| Formula | Space group | System | Functional | Remark | Result | experiment |
|---|---|---|---|---|---|---|
| ordered MoS$_{0.25}$Se$_{0.25}$Te$_{1.5}$ | - | 2D sheet, +3% biaxial strain in its plane | r²SCAN | doubtful | work function 4.97 eV | - |
| CoCl$_2$ (cobalt dichloride) | - | 2D sheet, -1.5% uniaxial strain along a shortest lattice vector | PBE | - | net magnetization 1.00 μB per atom | - |
| CdCl$_2$ (cadmium(II) chloride) | #166 | -1.5% biaxial strain in the (0001) plane | rev-vdW-DF2 | - | lowest Γ-point phonon frequency excluding acoustic modes (imaginary reported as negative) 128.5 cm⁻¹ | - |
| CsSrBr$_3$ (cesium strontium bromide) | #8 | on the lattice of CsSrI3 | PBEsol | doubtful: the cells may differ in a second way, such as a distortion that only some of them made, so their differences needn't come from the stated change | CBM effective mass 0.39 m₀ | - |
| SrCeO3 | P3m1 | +0.8% biaxial strain in the (0001) plane | r²SCAN | - | volume 15.5 A^3/atom | - |
| AgMn4O8 | R-3m | +0.8% uniaxial strain along [11-20] | PBEsol | - | net magnetization 0.85 μB per atom | - |
| ordered Al$_{1.5}$Ga$_{0.5}$O$_3$ | #8 | +1.5% biaxial strain in the (010) plane | PBE | without LO-TO splitting | highest Γ-point phonon frequency 753 cm⁻¹ | - |
| K$_2$SnCSiO$_7$ | #11 | - | PBEsol | - | mean distance d$_{avg}$ of the 6 nearest atoms from the K site 2.704 angstrom | - |
| TaSiGe$_2$ | #115 | - | PET-OMAD-S (machine-learned potential) | - | second-order elastic constant C$_{11}$ 85.36 GPa; second-order elastic constant C$_{12}$ 49.11 GPa; second-order elastic constant C$_{13}$ 84.03 GPa; second-order elastic constant C$_{33}$ 144.7 GPa; second-order elastic constant C$_{44}$ -1.86 GPa | - |
| cubic indium(III) phosphide | #216 | - | WC | - | theoretical E$_{gap}$ 0.55 eV | band gap = 1.35 eV (sphalerite, at Γ) |
| IrTe$_2$ (iridium ditelluride) | #12 | - | PBE | - | density of states within about 0.2 eV of the Fermi energy 0.217 states/eV per atom | - |
| TaNbO5 | Pm | -2% uniaxial strain along [001] | PET-OMat-S (machine-learned potential) | - | volume 14.2 A^3/atom | - |
| TaSiC2 | P3m1 | - | r²SCAN | doubtful: it includes the strain energy of another functional's geometry | ΔE$_f$ -0.07 eV per atom | - |
| ordered Zr$_{0.5}$Ti$_{0.5}$Ge$_{0.5}$Si$_{1.5}$ | #5 | +1% biaxial strain in the (001) plane | SevenNet-0 (machine-learned potential) | - | strain energy 2.468 meV per atom; mean in-plane stress σ$_∥$ (positive = tensile) 2.438 GPa | - |
| Mn$_2$Ni$_4$ZnGe | #12 | - | PBEsol | - | net magnetization 1.00 μB per atom | - |
| ordered Zr$_{0.5}$Ti$_{0.5}$O$_2$ | #115 | - | rSCAN | doubtful | CBM effective mass 1.16 m₀ | - |